Computed values

Within LAK with a full core hole on r2SCAN geometries, an O atom (of a hydroxyl; neighbours In at 2.18 Å (which has 6 O), In at 2.23 Å (5 O), In at 2.36 Å (6 O); H at 0.984 Å; 0.98 Å from the defect) at interstitial H (charge +1; as a hydroxyl; nearest metals In at 2.5 Å, In at 2.6 Å, In at 2.9 Å, In at 3.1 Å and In at 3.3 Å) in amorphous In2O3 (a-In2O3) (1 eV broadening, energy scale calibrated to ZnO's measured peak) (remark: not checked against measurements; a learned potential made the glass; the structure isn't a minimum in HSE06) is found to have an oxygen K-edge photoabsorption cross section at peak 1 of 2 of 1.27 Mb and an O K-edge XAS peak cross-section (peak 2 of 2) of 1.13 Mb.